{"compound": "Be2ZnN2", "space_group": "P63mc", "method": "r²SCAN", "density [g cm⁻³]": 4.53, "decomposition energy ΔEd (compound minus competing phases) [meV atom⁻¹]": 49, "cohesive energy (E_coh) [eV atom⁻¹]": 4.50}
{"compound": "Na8O9P2", "space_group": "R-3", "method": "HSE06", "calculated min. direct gap [eV]": 3.75}
{"compound": "In8RhZr2", "space_group": "P4/mmm", "method": "r²SCAN", "net spin moment [μ_B/atom]": 0.00}
{"compound": "FeKO2", "space_group": "I-4", "method": "r²SCAN+U", "density [g cm⁻³]": 3.46, "decomposition energy ΔEd (compound minus competing phases) [meV atom⁻¹]": 139}
{"compound": "RbTlSeO3", "space_group": "P-3", "method": "r²SCAN", "volume [Å³ per atom]": 21.1}
{"compound": "SmSbTe", "space_group": "P4/nmm", "method": "r²SCAN+rVV10", "volume [Å³ per atom]": 29.1}
{"compound": "ZrGeTe", "space_group": "P4/nmm", "system": "spin-paired calculation", "method": "PBE", "enthalpy of formation [eV atom⁻¹]": -0.80}
{"compound": "NiFe3As4", "space_group": "P21/m", "method": "r²SCAN", "enthalpy of formation [eV atom⁻¹]": -0.13}
{"compound": "Sn7Ni2Ce3", "space_group": "Cmmm", "method": "r²SCAN", "remark": "the magnetic order is undecided", "net spin moment [μ_B/atom]": 0.07}
{"compound": "Mn3Cu2F10", "space_group": "P-1", "method": "r²SCAN+U", "enthalpy of formation [eV atom⁻¹]": -2.47}
{"compound": "Cu10Ir7W3", "space_group": "P4/mmm", "system": "spin-paired calculation", "method": "PBE", "volume [Å³ per atom]": 13.5}
{"compound": "TiCrO3", "space_group": "R3c", "method": "r²SCAN+rVV10", "density [g cm⁻³]": 4.96, "decomposition energy ΔEd (compound minus competing phases) [meV atom⁻¹]": 28, "cohesive energy (E_coh) [eV atom⁻¹]": 6.28, "density of states at the Fermi level [per eV per atom]": 0.11}
{"compound": "SnPtS", "space_group": "Pca21", "method": "r²SCAN+rVV10", "calculated electronic band gap [eV]": 0.77}
{"compound": "SnMgAg4Te4", "space_group": "P4mm", "method": "HSEsol", "enthalpy of formation [eV atom⁻¹]": -0.24}
{"compound": "SrAc2O4", "space_group": "I-42d", "method": "r²SCAN", "density [g cm⁻³]": 8.61, "cohesive energy (E_coh) [eV atom⁻¹]": 6.23}
{"compound": "BaPt3Al2", "space_group": "P6/mmm", "method": "PBE", "volume [Å³ per atom]": 19.4}
{"compound": "Ga2Mn6HfGe4", "space_group": "P6/mmm", "method": "r²SCAN", "enthalpy of formation [eV atom⁻¹]": -0.23}
{"compound": "Zn2Rh4CsAs2", "space_group": "P4/mmm", "method": "r²SCAN", "enthalpy of formation [eV atom⁻¹]": -0.52}
{"compound": "BiRbO3", "space_group": "Pmmm", "method": "r²SCAN+rVV10", "net spin moment [μ_B/atom]": 0.00}
{"compound": "AuKRbSb", "space_group": "Pmmn", "method": "r²SCAN+rVV10", "volume [Å³ per atom]": 34.7}
{"compound": "Bi2Cd2Mg", "space_group": "C2/c", "method": "PBEsol", "calculated electronic band gap [eV]": 0.00}
{"compound": "CrPdRbF6", "space_group": "F-43m", "method": "PBE", "volume [Å³ per atom]": 15.9}
{"compound": "CdPb2F6", "space_group": "P-62m", "method": "optB86b-vdW", "enthalpy of formation [eV atom⁻¹]": -2.38}
{"compound": "TlV(SO4)2", "space_group": "C2/m", "method": "r²SCAN", "density [g cm⁻³]": 4.26, "decomposition energy ΔEd (compound minus competing phases) [meV atom⁻¹]": 7, "cohesive energy (E_coh) [eV atom⁻¹]": 4.66}